First-principles data

Q: What does PBEsol give for Sc6In2O [Fm-3m, No. 225]?
A: The E_f is -1.02 eV atom⁻¹.

Q: What does SevenNet-0 (machine-learned potential) give for Hf2Pd3In [P-3m1, No. 164]?
A: The E_f is -0.68 eV atom⁻¹.

Task: estimate the r2SCAN+SOC result for Sc3MoN4 [P2/c] (remark: doubtful: it includes the strain energy of another functional's geometry).
Answer: E_f -1.78 eV atom⁻¹

Q: What does HSE06 give for Al2InSb3 [Cmc21]?
A: The E_f is -0.26 eV atom⁻¹.

Task: estimate the r2SCAN+D3(BJ) result for MgV2Cl6 [C2/m, No. 12] (remark: not the ground state).
Answer: E_f -1.89 eV atom⁻¹

Q: What does LDA give for NiRh2S4 [Fd-3m]?
A: The E_f is -0.66 eV atom⁻¹.

Q: What does r²SCAN give for Sr3PdSn3Bi2 [P-62m, No. 189]?
A: The E_f is -0.72 eV atom⁻¹.

Q: What does r2SCAN+D3(BJ) give for Sr2CeO4 [Pbam, No. 55] (remark: doubtful: it includes the strain energy of another functional's geometry)?
A: The E_f is -3.38 eV atom⁻¹.

Q: What does LDA give for CuAgIn12Bi2 [I4/mmm, No. 139] (remark: doubtful: it includes the strain energy of another functional's geometry)?
A: The E_f is 0.09 eV atom⁻¹.

Task: estimate the OFR2 result for V5MoMn4 [P4/mmm, No. 123] (remark: doubtful: it includes the strain energy of another functional's geometry).
Answer: E_f -0.25 eV atom⁻¹

Q: What does LDA give for MoCrAsP3 [Cm] (remark: doubtful: it includes the strain energy of another functional's geometry)?
A: The E_f is -0.43 eV atom⁻¹.

Task: estimate the PBEsol result for LiAl2Pt3Pd6 [C2/m, No. 12].
Answer: E_f -0.53 eV atom⁻¹

Task: estimate the r²SCAN result for Y2Rh2In [Immm].
Answer: E_f -0.86 eV atom⁻¹

Task: estimate the LDA result for Sc4Ge2O [I4/mmm, No. 139] (remark: doubtful: it includes the strain energy of another functional's geometry).
Answer: E_f -1.55 eV atom⁻¹

Task: estimate the r²SCAN result for InAl2BAs4 [R3m, No. 160].
Answer: E_f -0.22 eV atom⁻¹

Task: estimate the PBEsol result for HgSbTeI [Cm].
Answer: E_f -0.25 eV atom⁻¹

Q: What does HSE06 give for chalcopyrite MgSiAs2?
A: The E_f is -0.41 eV atom⁻¹.

Q: What does HSE06 give for In3GaAl2AsP5 [Cm, No. 8]?
A: The E_f is -0.47 eV atom⁻¹.

Q: What does TM give for NiPO4 [I41md] (remark: doubtful: it includes the strain energy of another functional's geometry)?
A: The E_f is -1.46 eV atom⁻¹.

Q: What does r²SCAN give for GeSb2Se2Te2 [R-3m]?
A: The E_f is 0.00 eV atom⁻¹.

Task: estimate the MACE-MPA-0 (machine-learned potential) result for KHfBr2Cl [Cmcm, No. 63].
Answer: E_f -1.43 eV atom⁻¹

Q: What does PET-OMat-S (machine-learned potential) give for Ru4Pd2Ni2Si7Ge [Cm]?
A: The E_f is -0.51 eV atom⁻¹.

Q: What does BEEF-vdW give for heterogenite (HCoO2) [R-3m, No. 166] (remark: doubtful: it includes the strain energy of another functional's geometry)?
A: The E_f is -0.99 eV atom⁻¹.

Task: estimate the PET-OMat-S (machine-learned potential) result for Ag2CdGeSTe3 [Ama2, No. 40].
Answer: E_f -0.20 eV atom⁻¹

Task: estimate the MACE-MPA-0+D3(BJ) (machine-learned potential) result for KHO [P21/c, No. 14].
Answer: E_f -1.56 eV atom⁻¹
Measurements on KHO (crII) find a formation enthalpy of -424.58 kJ/mol (298.15 K).

Task: estimate the r²SCAN result for Ba4HfSn2RuO12 [R-3m].
Answer: E_f -2.68 eV atom⁻¹

Q: What does SCAN give for ordered CdSi0.5Ge0.5O3 [R3, No. 146] (remark: doubtful: it includes the strain energy of another functional's geometry)?
A: The E_f is -1.95 eV atom⁻¹.

Q: What does r²SCAN give for Ba2UCoO6 [Fm-3m, No. 225]?
A: The E_f is -2.90 eV atom⁻¹.

Task: estimate the PBEsol+D3 result for ordered HgSe0.2Te0.8 [Cm, No. 8] (remark: doubtful: it includes the strain energy of another functional's geometry).
Answer: E_f -0.03 eV atom⁻¹

Q: What does r2SCAN+D4 give for In2AlPSb2 [I-4m2, No. 119]?
A: The E_f is -0.25 eV atom⁻¹.

Task: estimate the PET-OMAD-S (machine-learned potential) result for Pd3Tl2S2 [R-3m, No. 166].
Answer: E_f -0.39 eV atom⁻¹

Q: What does SevenNet-0 (machine-learned potential) give for Zn8S6TeSe [Pm]?
A: The E_f is -0.73 eV atom⁻¹.